[PBEsol] Na3ZnF6 (R3): elastic constant C44 = 20.75 GPa, Poisson's ratio (Hill average) = 0.326, longitudinal speed of sound in a polycrystal = 4.648 km/s, transverse speed of sound in a polycrystal = 2.362 km/s, elastic Debye temperature = 335.4 K
[PBEsol] cubic InCuPtHf (F4̄3m): elastic constant C44 = 81.72 GPa, Poisson's ratio (Hill average) = 0.388
[PBEsol] tetragonal Hg₂GeSiSb₄ (I4̄): elastic constant C44 = 28.92 GPa, Poisson's ratio (Hill average) = 0.307, longitudinal speed of sound in a polycrystal = 3.423 km/s, transverse speed of sound in a polycrystal = 1.805 km/s, elastic Debye temperature = 192.5 K
[SevenNet-0 (machine-learned potential)] trigonal VHfSi₂C₄ (P3m1): elastic constant C44 = 49.12 GPa, Poisson's ratio (Hill average) = 0.363, longitudinal speed of sound in a polycrystal = 7.108 km/s, transverse speed of sound in a polycrystal = 3.300 km/s, elastic Debye temperature = 484.6 K
[PET-OMAD-S (machine-learned potential)] ScTiB4 (P6/mmm), 1 + 1 superlattice: elastic constant C44 = 201.1 GPa, Poisson's ratio (Hill average) = 0.113, longitudinal speed of sound in a polycrystal = 10.78 km/s, transverse speed of sound in a polycrystal = 7.123 km/s, elastic Debye temperature = 1113 K [measured: Sc0.5Ti0.5B2 (alloy, P6/mmm): Debye temperature 1060 K (calorimetric)]
[SevenNet-0 (machine-learned potential)] hexagonal ZnAuTi₄C₂ (P6̄m2): elastic constant C44 = 49.31 GPa, Poisson's ratio (Hill average) = 0.293, longitudinal speed of sound in a polycrystal = 5.178 km/s, transverse speed of sound in a polycrystal = 2.801 km/s, elastic Debye temperature = 384.5 K
[r2SCAN] hexagonal lead monoselenide (PbSe) (P6₃/mmc): elastic constant C44 = 36.78 GPa, Poisson's ratio (Hill average) = 0.287, longitudinal speed of sound in a polycrystal = 3.240 km/s, transverse speed of sound in a polycrystal = 1.770 km/s, elastic Debye temperature = 189.4 K [measured: PbSe (Fm-3m): Poisson's ratio 0.29 (300 K, ultrasonic pulse-echo), transverse speed of sound 1750 m/s, or 1.75 km/s (300 K, ultrasonic pulse-echo), Debye temperature 156 K (0 K); PbSe (NaCl type, Fm-3m): longitudinal speed of sound 3220 m/s, or 3.22 km/s]
[PET-OMat-S (machine-learned potential)] tetragonal SnHgCuAgS₄ (I4̄): elastic constant C44 = 25.85 GPa, Poisson's ratio (Hill average) = 0.352, longitudinal speed of sound in a polycrystal = 3.838 km/s, transverse speed of sound in a polycrystal = 1.834 km/s, elastic Debye temperature = 214.3 K
[PET-OMat-S (machine-learned potential)] tetragonal AlAgMg₂Ba (I4mm): elastic constant C44 = 14.62 GPa, Poisson's ratio (Hill average) = 0.378, longitudinal speed of sound in a polycrystal = 3.354 km/s, transverse speed of sound in a polycrystal = 1.484 km/s, elastic Debye temperature = 165.4 K
[PET-OMAD-S (machine-learned potential)] rhombohedral MoTaCN (R3m): elastic constant C44 = 111.2 GPa, Poisson's ratio (Hill average) = 0.322
[rigid-ion Morse (force field)] CaAl2Si2O8 (P-3): elastic constant C44 = 44.33 GPa, Poisson's ratio (Hill average) = 0.305, longitudinal speed of sound in a polycrystal = 7.913 km/s, transverse speed of sound in a polycrystal = 4.193 km/s, elastic Debye temperature = 602.4 K [measured: CaAl2Si2O8 (Ca-feldspar, P-1): Poisson's ratio 0.303, transverse speed of sound 3.75 km/s; CaAl2Si2O8 (P-1): Debye temperature 546 K (298 K, from elastic constants); CaAl2Si2O8 (anorthite, P-1): longitudinal speed of sound 7.28 km/s (polycrystal, 298 K, hot-isostatic-pressed, ambient pressure, ultrasonic interferometry)]
[MACE-MPA-0 (machine-learned potential)] TaNbCo2Si2 (P-4m2): elastic constant C44 = 67.95 GPa, Poisson's ratio (Hill average) = 0.341, longitudinal speed of sound in a polycrystal = 5.997 km/s, transverse speed of sound in a polycrystal = 2.949 km/s, elastic Debye temperature = 398.2 K
[SG4] rhombohedral Au₃Na₂KSb₂ (R3̄m): elastic constant C44 = 19.66 GPa, highest zone-centre vibration of the computed cell = 199.2 cm⁻¹, Poisson's ratio (Hill average) = 0.268, longitudinal speed of sound in a polycrystal = 2.639 km/s, transverse speed of sound in a polycrystal = 1.485 km/s, elastic Debye temperature = 167.2 K
[PBEsol] cubic Al₂PdPt (Fm3̄m): elastic constant C44 = 90.06 GPa, Drude plasma energy (mean over directions) = 7.899 eV, resistivity times mean free path, ρλ (mean over directions) = 8.259 10⁻¹⁶ Ω m², Poisson's ratio (Hill average) = 0.377, longitudinal speed of sound in a polycrystal = 4.947 km/s, transverse speed of sound in a polycrystal = 2.200 km/s
[PET-OMAD-S (machine-learned potential)] rhombohedral Sn₂Pd₂AuSb (R3̄m): elastic constant C44 = 9.46 GPa, Poisson's ratio (Hill average) = 0.459, longitudinal speed of sound in a polycrystal = 3.150 km/s, transverse speed of sound in a polycrystal = 0.868 km/s, elastic Debye temperature = 106.3 K
[PET-OMat-S (machine-learned potential)] tetragonal Zn₂CdMgTe₄ (P4̄m2): elastic constant C44 = 22.57 GPa, Poisson's ratio (Hill average) = 0.309, longitudinal speed of sound in a polycrystal = 3.483 km/s, transverse speed of sound in a polycrystal = 1.831 km/s, elastic Debye temperature = 191.2 K
[SevenNet-0 (machine-learned potential)] rhombohedral Cr₃N₂ (R3̄m): elastic constant C44 = 3.35 GPa, Poisson's ratio (Hill average) = 0.473, longitudinal speed of sound in a polycrystal = 8.527 km/s, transverse speed of sound in a polycrystal = 1.925 km/s, elastic Debye temperature = 313.2 K
[SevenNet-l3i5 (machine-learned potential)] trigonal LaAg₂As₂ (P3̄m1): elastic constant C44 = 11.30 GPa, Poisson's ratio (Hill average) = 0.371, longitudinal speed of sound in a polycrystal = 3.590 km/s, transverse speed of sound in a polycrystal = 1.628 km/s, elastic Debye temperature = 189.4 K
[PET-OMat-S (machine-learned potential)] rhombohedral Al₃FeZrY (R3m): elastic constant C44 = 61.52 GPa, Poisson's ratio (Hill average) = 0.249, longitudinal speed of sound in a polycrystal = 5.970 km/s, transverse speed of sound in a polycrystal = 3.449 km/s, elastic Debye temperature = 435.9 K
[MACE-MPA-0 (machine-learned potential)] rhombohedral Al₃B₂P₃Sb₂ (R3m): elastic constant C44 = 32.03 GPa, Poisson's ratio (Hill average) = 0.336, Vickers hardness (empirical estimate) = 5.077 GPa, longitudinal speed of sound in a polycrystal = 6.093 km/s, transverse speed of sound in a polycrystal = 3.027 km/s, elastic Debye temperature = 373.4 K
[MACE-MPA-0 (machine-learned potential)] tetragonal CdBeGe₂P₄ (I4̄): elastic constant C44 = 35.69 GPa, Poisson's ratio (Hill average) = 0.320, longitudinal speed of sound in a polycrystal = 5.107 km/s, transverse speed of sound in a polycrystal = 2.628 km/s, elastic Debye temperature = 321.1 K
[PET-OMAD-S (machine-learned potential)] trigonal HgMgS₂ (P3m1): elastic constant C44 = 12.87 GPa, Poisson's ratio (Hill average) = 0.383, longitudinal speed of sound in a polycrystal = 3.894 km/s, transverse speed of sound in a polycrystal = 1.694 km/s, elastic Debye temperature = 197.7 K
[BEEF-vdW] trigonal Bi₂In₂Se₅ (P3̄m1): elastic constant C44 = 8.23 GPa, Poisson's ratio (Hill average) = 0.238
[MACE-MPA-0 (machine-learned potential)] SrNb2Si2C (P4/mmm): elastic constant C44 = 45.34 GPa, Poisson's ratio (Hill average) = 0.293, longitudinal speed of sound in a polycrystal = 6.069 km/s, transverse speed of sound in a polycrystal = 3.282 km/s, elastic Debye temperature = 417.5 K
[PET-OMat-S (machine-learned potential)] tetragonal AlIn₄CuSe₈ (P4̄2m): elastic constant C44 = 22.37 GPa, Poisson's ratio (Hill average) = 0.263, longitudinal speed of sound in a polycrystal = 3.170 km/s, transverse speed of sound in a polycrystal = 1.799 km/s, elastic Debye temperature = 194.9 K
[PET-OMat-S (machine-learned potential)] Y4Ir3Pd (P4/mmm): elastic constant C44 = 45.98 GPa, Poisson's ratio (Hill average) = 0.389, longitudinal speed of sound in a polycrystal = 3.782 km/s, transverse speed of sound in a polycrystal = 1.610 km/s, elastic Debye temperature = 197.9 K
[PBEsol] B2Al4AsSb5 (P3m1): elastic constant C44 = 31.66 GPa, Poisson's ratio (Hill average) = 0.270, Vickers hardness (empirical estimate) = 5.319 GPa, longitudinal speed of sound in a polycrystal = 4.910 km/s, transverse speed of sound in a polycrystal = 2.757 km/s, elastic Debye temperature = 315.4 K
[PET-OMat-S (machine-learned potential)] tetragonal NbTaC₂ (I4₁/amd): elastic constant C44 = 133.3 GPa, Poisson's ratio (Hill average) = 0.264, longitudinal speed of sound in a polycrystal = 6.956 km/s, transverse speed of sound in a polycrystal = 3.941 km/s, elastic Debye temperature = 580.9 K
[PET-OMat-S (machine-learned potential)] tetragonal AgK₂CsO₂ (I4/mmm): elastic constant C44 = 3.07 GPa, Poisson's ratio (Hill average) = 0.370, longitudinal speed of sound in a polycrystal = 3.103 km/s, transverse speed of sound in a polycrystal = 1.411 km/s, elastic Debye temperature = 162.0 K
[PET-OMAD-S (machine-learned potential)] aluminium nitride (AlN): elastic constant C44 = 104.2 GPa, Poisson's ratio (Hill average) = 0.248, longitudinal speed of sound in a polycrystal = 10.36 km/s, transverse speed of sound in a polycrystal = 6.000 km/s, elastic Debye temperature = 906.4 K [measured: C44 118 GPa (hexagonal, single crystal, 298 K), Poisson's ratio 0.24 (ceramic, 298 K, hot-pressed), longitudinal speed of sound 10400 m/s (single crystal, thickness extensional mode), transverse speed of sound 6333 m/s (wurtzite), Debye temperature 1150 K (298 K)]
[SevenNet-0 (machine-learned potential)] tetragonal Zn₂HgMgSe₄ (I4̄2m): elastic constant C44 = 24.28 GPa, Poisson's ratio (Hill average) = 0.347, longitudinal speed of sound in a polycrystal = 3.683 km/s, transverse speed of sound in a polycrystal = 1.781 km/s, elastic Debye temperature = 200.6 K
[MACE-MPA-0 (machine-learned potential)] rhombohedral AlIn₃N₃Sb (R3m) (remark: doubtful: the cell is unstable against strain in DFT): elastic constant C44 = 10.67 GPa, Poisson's ratio (Hill average) = 0.326, longitudinal speed of sound in a polycrystal = 3.847 km/s, transverse speed of sound in a polycrystal = 1.953 km/s, elastic Debye temperature = 240.5 K